aqueous-phase Si–O bond scission in the SiO₂ cluster model Si(OH)F₂-OSiH₃ by HF in the presence of acetic acid, with 3 extra water molecules treated explicitly, 1 mol L⁻¹ preassembled etchant, via an associative pathway | PBE0-D3(BJ)/SMD//B3LYP-D4 (remark: this method missed its lab check) | activation free energy at 25 °C (largest rise from the reactants or any earlier minimum) 38.4 kJ mol⁻¹ | decadic logarithm of the Eyring–Polanyi rate per bond in s⁻¹ at 25 °C with the pre-formed etchant complex at 1 mol dm⁻³ 6.1